DFT results

Calculations on Re substituting for Ga in O-In-Ga-Zn glass (14.3 at.% In, 14.3 at.% Ga and 14.3 at.% Zn, balance O) (mean across sites) with DFT-HSE06 (remark: this method missed its lab check; a learned potential made the glass; often inside a band) yield an unrelaxed charge transition level from E_VBM, +3 → +2 in the +3 geometry of 2.77 eV and an energy separation from the vertical +3 → +2 level up to the conduction band edge of -0.08 eV.
With r²SCAN+rVV10, we obtain for SiO₂–Al₂O₃ glass (88.3 mol% SiO₂, 11.7 mol% Al₂O₃) (remark: a learned potential made the glass; this method failed its lab check; its conductivities tend to be low) a vibrational thermal conductivity at 600 K in the Allen–Feldman model of 1.12 W/(m K).